Simulation summary

Crystal; System; Method; Remark; Result
amorphous In-Zn oxide (In:Zn = 5:1); "O atom (bonded to 4 In; 2.97 Å from the defect) at an O vacancy holding one H (charge -1; as H on metal; the missing O was bonded to 3 In; nearest metals In at 1.7 Å, In at 1.9 Å, In at 2.3 Å, Zn at 3.0 Å and In at 3.8 Å)"; HSE06 on r2SCAN geometries; "such values missed their lab check; a learned potential made the glass; it may ionize in a larger cell; metals trap two of the electrons, and in HSE06 such forms are almost never as stable as charge +1"; electric quadrupole coupling constant C_Q of the O-17 nucleus 2.56 MHz
amorphous InGaZnO_x (In/Ga/Zn molar ratio 3/1/2); "O atom (bonded to 2 In, 1 Ga and 1 Zn; 3.49 Å from the defect) at an O vacancy (charge 0; the missing O was bonded to 4 In; nearest metals In at 2.0 Å, In at 2.1 Å, In at 2.2 Å, In at 2.6 Å and Ga at 3.5 Å)"; LAK on r2SCAN geometries; "such values missed their lab check; a learned potential made the glass; includes a lasting rearrangement of the glass"; electric quadrupole coupling constant C_Q of the O-17 nucleus 2.21 MHz
amorphous InGaZnO_x (In/Ga/Zn molar ratio 3/1/1); "O atom (bonded to 2 In and 1 Zn; 3.45 Å from the defect) at an O vacancy (charge 0; the missing O was bonded to 2 In and 2 Zn; nearest metals Zn at 1.6 Å, Zn at 1.8 Å, In at 1.8 Å, In at 2.5 Å and Zn at 3.7 Å)"; HSE06 on r2SCAN geometries; "such values missed their lab check; a learned potential made the glass"; electric quadrupole coupling constant C_Q of the O-17 nucleus 4.65 MHz
amorphous InGaZnO_x (In/Ga/Zn molar ratio 1/3/6); "O atom (neighbours Ga at 1.82 Å (which has 4 O), Ga at 1.90 Å (3 O), Zn at 1.97 Å (4 O); 2.62 Å from the defect) at an O vacancy holding one H (charge +1; as H on metal; the missing O was bonded to 1 Ga and 2 Zn; nearest metals Zn at 1.8 Å, Ga at 1.8 Å, Ga at 2.8 Å, Zn at 2.9 Å and Zn at 3.4 Å)"; HSE06 on r2SCAN geometries; "such values missed their lab check; a learned potential made the glass"; "electric quadrupole coupling constant C_Q of the O-17 nucleus 4.86 MHz; η_Q 0.08"
amorphous InGaZnO_x (In/Ga/Zn molar ratio 1/2/1); O atom (bonded to 2 Ga and 1 Zn at 1.82 to 1.93 Å) (the lower in coupling of 2 such), defect-free, quenched sample 7; HSE06 on r2SCAN geometries; "such values missed their lab check; a learned potential made the glass"; electric quadrupole coupling constant C_Q of the O-17 nucleus 5.02 MHz
amorphous In-Ga oxide (In:Ga = 1:5); "O atom (bonded to 1 In and 2 Ga; 3.32 Å from the defect) at interstitial H (charge +1; as a hydroxyl; nearest metals Ga at 2.5 Å, Ga at 2.6 Å, In at 2.7 Å, Ga at 3.2 Å and Ga at 3.4 Å)"; r2SCAN; "such values missed their lab check; a learned potential made the glass; includes a lasting rearrangement of the glass"; "electric quadrupole coupling constant C_Q of the O-17 nucleus 4.71 MHz; η_Q 0.57"
amorphous Ga-Zn mixed oxide with a molar Ga-to-Zn ratio of 1:5; O atom (bonded to 1 Ga and 3 Zn at 1.84 to 2.04 Å), defect-free, quenched sample 5; HSE06 on r2SCAN geometries; "such values missed their lab check; a learned potential made the glass"; electric quadrupole coupling constant C_Q of the O-17 nucleus 3.19 MHz
amorphous In-Ga-Zn oxide (In:Ga:Zn = 1:1:2); "O atom (bonded to 1 In and 2 Zn; 3.46 Å from the defect) at an O vacancy holding two H (charge +2; as one H on metal and a hydroxyl; the missing O was bonded to 1 In, 1 Ga and 2 Zn; nearest metals Zn at 2.0 Å, Zn at 2.0 Å, In at 2.2 Å, Ga at 2.4 Å and Zn at 3.4 Å)"; HSE06 on r2SCAN geometries; "such values missed their lab check; a learned potential made the glass"; electric quadrupole coupling constant C_Q of the O-17 nucleus 5.14 MHz
amorphous-phase InGaZnO4; "O atom (bonded to 1 In and 3 Zn; 3.85 Å from the defect) at an O vacancy with one H 3.4 Å away (charge -1; as H on metal; the missing O was bonded to 3 In and 1 Ga; the metals nearest to the vacant site are Ga at 1.5 Å, Zn at 1.9 Å, Ga at 2.2 Å, Zn at 3.2 Å and Ga at 3.3 Å)"; HSE06 on r2SCAN geometries; "such values missed their lab check; a learned potential made the glass; metals trap two of the electrons, and in HSE06 such forms are almost never as stable as charge +1"; electric quadrupole coupling constant C_Q of the O-17 nucleus 1.43 MHz
amorphous In-Zn mixed oxide with a molar In-to-Zn ratio of 1:3; "O atom (bonded to 1 In and 3 Zn; 3.70 Å from the defect) at an O vacancy holding two H (charge 0; as two H on metals; the missing O was bonded to 4 Zn; nearest metals Zn at 1.7 Å, Zn at 2.0 Å, Zn at 2.5 Å, Zn at 3.1 Å and Zn at 3.4 Å)"; LAK on r2SCAN geometries; "such values missed their lab check; a learned potential made the glass; includes a lasting rearrangement of the glass"; electric quadrupole coupling constant C_Q of the O-17 nucleus 1.75 MHz
amorphous Ga-Zn mixed oxide with a molar Ga-to-Zn ratio of 1:1; "O atom (bonded to 3 Zn; 3.81 Å from the defect) at an O vacancy holding two H (charge +2; as one H on metal and a hydroxyl; the missing O was bonded to 2 Ga and 1 Zn; nearest metals Ga at 1.8 Å, Zn at 2.2 Å, Ga at 2.9 Å, Zn at 3.1 Å and Ga at 3.2 Å)"; HSE06 on r2SCAN geometries; "such values missed their lab check; a learned potential made the glass"; electric quadrupole coupling constant C_Q of the O-17 nucleus 3.35 MHz
amorphous In-Ga mixed oxide with a molar In-to-Ga ratio of 1:2; O atom (bonded to 2 In and 2 Ga at 1.91 to 2.27 Å), defect-free, quenched sample 7; HSE06 on r2SCAN geometries; "such values missed their lab check; a learned potential made the glass"; electric quadrupole coupling constant C_Q of the O-17 nucleus -3.38 MHz
amorphous InGaZnO_x (In/Ga/Zn molar ratio 1/3/2); "O atom (bonded to 1 In and 2 Zn; 3.24 Å from the defect) at interstitial H (charge -1; as H on metal; nearest metals Ga at 1.8 Å, In at 1.9 Å, Ga at 3.1 Å, Ga at 3.3 Å and Ga at 3.3 Å)"; LAK on r2SCAN geometries; "such values missed their lab check; a learned potential made the glass; usually not the lowest form at this charge; includes a lasting rearrangement of the glass"; electric quadrupole coupling constant C_Q of the O-17 nucleus 5.09 MHz
amorphous InGaZnO_x (In/Ga/Zn molar ratio 5/1/6); O atom (bonded to 2 In and 2 Zn at 1.99 to 2.27 Å), defect-free, quenched sample 7; HSE06 on r2SCAN geometries; "such values missed their lab check; a learned potential made the glass"; electric quadrupole coupling constant C_Q of the O-17 nucleus -3.10 MHz
amorphous In-Zn mixed oxide with a molar In-to-Zn ratio of 1:5; "O atom (bonded to 4 Zn; 3.18 Å from the defect) at an O vacancy with one H 2.7 Å away (charge -1; as H on metal; the missing O was bonded to 4 Zn; the metals nearest to the vacant site are Zn at 1.6 Å, Zn at 1.7 Å, Zn at 1.7 Å, Zn at 2.8 Å and Zn at 3.1 Å)"; LAK on r2SCAN geometries; "such values missed their lab check; a learned potential made the glass; metals trap two of the electrons, and in HSE06 such forms are almost never as stable as charge +1"; electric quadrupole coupling constant C_Q of the O-17 nucleus 3.11 MHz
amorphous In-Ga mixed oxide with a molar In-to-Ga ratio of 3:1; "O atom (bonded to 2 In and 1 Ga; 3.53 Å from the defect) at an O vacancy (charge +2; the missing O was bonded to 4 In; nearest metals In at 2.2 Å, In at 2.4 Å, In at 2.7 Å, In at 2.7 Å and In at 3.3 Å)"; HSE06 on r2SCAN geometries; "such values missed their lab check; a learned potential made the glass; includes a lasting rearrangement of the glass"; electric quadrupole coupling constant C_Q of the O-17 nucleus 6.11 MHz
amorphous Ga-Zn mixed oxide with a molar Ga-to-Zn ratio of 5:1; "O atom (bonded to 3 Ga; 3.35 Å from the defect) at an O vacancy (charge 0; the missing O was bonded to 2 Ga and 1 Zn; nearest metals Ga at 1.6 Å, Ga at 1.7 Å, Zn at 2.6 Å, Ga at 3.0 Å and Ga at 3.3 Å)"; LAK on r2SCAN geometries; "such values missed their lab check; a learned potential made the glass"; electric quadrupole coupling constant C_Q of the O-17 nucleus 4.69 MHz
amorphous In-Ga-Zn oxide (In:Ga:Zn = 2:1:3); "O atom (bonded to 1 In and 2 Ga; 3.84 Å from the defect) at an O vacancy (charge 0; the missing O was bonded to 3 In and 1 Zn; nearest metals In at 2.2 Å, In at 2.3 Å, Zn at 2.4 Å, Zn at 3.2 Å and Zn at 3.2 Å)"; LAK on r2SCAN geometries; "such values missed their lab check; a learned potential made the glass; it may ionize in a larger cell; includes a lasting rearrangement of the glass"; electric quadrupole coupling constant C_Q of the O-17 nucleus 4.98 MHz
amorphous-phase In2O3; O atom (bonded to 3 In at 2.08 to 2.17 Å), defect-free, quenched sample 7; r2SCAN; "such values missed their lab check; a learned potential made the glass"; "electric quadrupole coupling constant C_Q of the O-17 nucleus 5.48 MHz; η_Q 0.33"
amorphous Ga-Zn mixed oxide with a molar Ga-to-Zn ratio of 1:2; O atom (bonded to 2 Ga and 1 Zn at 1.82 to 2.00 Å), defect-free, quenched sample 5; r2SCAN; "such values missed their lab check; a learned potential made the glass"; "electric quadrupole coupling constant C_Q of the O-17 nucleus 5.46 MHz; η_Q 0.38"
amorphous Ga-Zn mixed oxide with a molar Ga-to-Zn ratio of 2:1; "O atom (bonded to 2 Ga and 1 Zn; 3.00 Å from the defect) at an O vacancy (charge 0; the missing O was bonded to 2 Ga and 1 Zn; nearest metals Ga at 1.5 Å, Ga at 1.5 Å, Zn at 2.3 Å, Ga at 2.9 Å and Ga at 3.3 Å)"; HSE06 on r2SCAN geometries; "such values missed their lab check; a learned potential made the glass"; electric quadrupole coupling constant C_Q of the O-17 nucleus 5.10 MHz
amorphous In-Zn oxide (In:Zn = 2:1); "O atom (bonded to 3 In and 1 Zn; 3.59 Å from the defect) at interstitial H (charge +1; as a hydroxyl; nearest metals Zn at 2.4 Å, Zn at 2.5 Å, In at 2.6 Å, Zn at 2.6 Å and Zn at 3.0 Å)"; LAK on r2SCAN geometries; "such values missed their lab check; a learned potential made the glass; the sign means little, as η is near 1"; electric quadrupole coupling constant C_Q of the O-17 nucleus 1.35 MHz
amorphous InGaZnO_x (In/Ga/Zn molar ratio 2/1/2); "O atom (bonded to 4 In; 3.75 Å from the defect) at an O vacancy (charge +2; the missing O was bonded to 1 In and 3 Zn; nearest metals Zn at 1.9 Å, Zn at 2.4 Å, Zn at 2.4 Å, In at 2.6 Å and Zn at 3.1 Å)"; r2SCAN; "such values missed their lab check; a learned potential made the glass"; "electric quadrupole coupling constant C_Q of the O-17 nucleus 4.03 MHz; η_Q 0.41"
amorphous In-Ga mixed oxide with a molar In-to-Ga ratio of 2:1; "O atom (bonded to 2 In and 2 Ga; 3.61 Å from the defect) at interstitial H (charge -1; as H on metal; nearest metals In at 1.9 Å, In at 2.0 Å, In at 2.3 Å, Ga at 3.2 Å and In at 3.3 Å)"; LAK on r2SCAN geometries; "such values missed their lab check; a learned potential made the glass; usually not the lowest form at this charge"; electric quadrupole coupling constant C_Q of the O-17 nucleus 2.84 MHz